compound & space group & case & functional & remark & top optical phonon [cm-1] \\
\hline
HfTiGe2 & Pmma & - & PET-OMAD-S (machine-learned potential) & without LO-TO splitting & 275 \\
GaAlNP & No. 160 & pressure: 2.5 GPa & PET-OMat-S (machine-learned potential) & without LO-TO splitting & 527 \\